Benchmark for Ag2MnSnS4 (Pmn21)

Density. Calculations give 4.47 g/cm³ with HSE06 hybrid DFT and 4.55 g/cm³ with r2SCAN meta-GGA. Experiment gives 4.574 g/cm³ (agmantinite, orthorhombic, calculated from X-ray cell).